Simulation summary

Formula & Space group & Functional & Result \\
\hline
Na5HCl4 & C2/m, #12 & r2SCAN meta-GGA & average distance between Cl and its 6 nearest neighbours 2.773 Å \\
Fr5Cl2I3 & C2/m & HSE06 hybrid DFT & average distance between Cl and its 6 nearest neighbours 3.690 Å \\
Na5AuBr3Cl & Cm, #8 & HSE06 hybrid DFT & average distance between Cl and its 6 nearest neighbours 2.889 Å; average distance between Br and its 6 nearest neighbours 2.981 Å \\
Ba2N2Cl & C2/c, #15 & r2SCAN meta-GGA & average distance between Cl and its 6 nearest neighbours 3.303 Å \\